DFT results

crystal	symmetry	functional	shear modulus [GPa]	Young's modulus [GPa]
tetragonal ZrGa	I41/amd	DFT-r2SCAN	83	203